Simulation summary

## hydroxylated (0001) surface of hexagonal La₂O₃ with 10.0 OH groups per nm², S atom (in SH; bonded to H, and to 2 La of the surface; accepting an H bond from O) of the adsorbed product of the step OH* + H2S → SH* + H2O, at a coverage of 0.83/nm²
HSE06 ΔSCF on r²SCAN+rVV10 geometries results
remark: not checked against measurements; one of several forms of this termination; the surface is metastable, as it has a lower form; the product may have lower forms; a little less sure, as it converged slowly
ΔE_B(S 2p3/2) relative to S bound to 2 H in H₂S(g): -4.87 eV

## bare Cu(111), S atom (bonded to 2 C, and to 2 Cu of the surface) of intact adsorbed Et2S, coverage 1.14 per nm²
r²SCAN ΔSCF on r²SCAN+rVV10 geometries results
remark: not checked against measurements
core-level S 2p3/2 binding-energy shift (relative to S bonded to 2 C in gaseous Et2S, after adding the adsorbate-free surface's work function): 0.10 eV
initial-state part of the S 2p3/2 shift (relative to S bonded to 2 C in gaseous Et2S, after adding the adsorbate-free surface's work function): 2.98 eV
final-state (screening) part of the S 2p3/2 shift (relative to S bonded to 2 C in gaseous Et2S, after adding the adsorbate-free surface's work function): -2.88 eV